At the r²SCAN level, Ga4PAsSb2 (space group Pmm2) shows a volume per atom of 25.0 Å^3/atom. At the HSE level, β-BeO (-1% (110) biaxial strain) shows a calculated minimum direct band gap of 9.221 eV. In experiments on unstrained BeO (P63mc), the band gap is 10.5 eV (300 K, average over anisotropy). At the GGA-PBEsol level, Fe<sub>7</sub>Mn<sub>2</sub> (space group P-31m) (remark: not the ground state; doubtful: the cells may be in different spin or electronic states, so their differences needn't come from the stated change) shows a volume per atom of 10.0 Å^3/atom. At the rVV10 level, Sn<sub>2</sub>HfS<sub>5</sub>Se (space group Cm) (-4.5% strain applied along the [001] axis) shows a volume per atom of 23.8 Å^3/atom.